Computed values

short-circuited HfN(111)/Pca2_1-Hf<sub>0.5</sub>Zr<sub>0.5</sub>O<sub>2</sub>(001)/HfN(111) heterostructure with each electrode terminated by its N plane, abrupt monodomain MFM stack, ordered alloy of 8 cation layers, rs-HfN strained to the ferroelectric's lattice, P with respect to cubic fluorite | r²SCAN+rVV10 (remark: not checked against measurements) | lower principal strain of the electrode to fit the film (positive if tensile): -5.3 % | higher principal strain of the electrode to fit the film (positive if tensile): -5.1 %